Computed values

Compound & Space group & System & Method & Result \\
\hline
NbZnI₄ & C2/m, No. 12 & constrained to the NbCdI₄ lattice & rev-vdW-DF2 & computed band gap Eg 0.00 eV \\
VFe2Si & Fm-3m & at 7.5 GPa & r2SCAN+rVV10 & net magnetic moment μ 0.22 μB/atom \\
Na₅PS & P4/mmm, No. 123 & - & GW (G0W0 from r2SCAN) & computed band gap Eg 1.86 eV \\
HfZr3Ni2Ga6 & R3m & - & PBEsol & average volume per atom 15.7 Å3/atom \\